## substrate-free HfO2 film with a thickness of 8 cation layers, cut parallel to the (011) plane of the polar Pca21 crystal, in-plane lattice biaxially strained by -1.5%, c is the polar axis, negative face decorated with H⁺ and positive face with OH⁻, each at 1 per 36 Å²
r²SCAN+rVV10 results
remark: not checked against measurements
bond length averaged over cation layer 1 counting inward from the face toward which the polarization points: 2.068 Å
bond length averaged over cation layer 2 counting inward from the face toward which the polarization points: 2.112 Å
bond length averaged over cation layer 3 counting inward from the face toward which the polarization points: 2.124 Å
bond length averaged over cation layer 4 counting inward from the face toward which the polarization points: 2.121 Å
bond length averaged over cation layer 5 counting inward from the face toward which the polarization points: 2.121 Å
bond length averaged over cation layer 6 counting inward from the face toward which the polarization points: 2.121 Å